crystal & case & functional & remark & quadrupole coupling C_Q of ¹⁷O [MHz] & field-gradient asymmetry η \\
\hline
amorphous InGaZnO4 quenched at 3 K/ps & O atom (bonded to 2 In, 1 Ga and 1 Zn; 2.36 Å from the defect) at an O vacancy (charge 0; the missing O was bonded to 1 In, 1 Ga and 2 Zn; nearest metals Ga at 1.5 Å, Zn at 1.5 Å, In at 2.2 Å, Zn at 2.5 Å and Zn at 3.6 Å) & r²SCAN & such values missed their lab check; a learned potential made the glass & -1.30 & 0.81 \\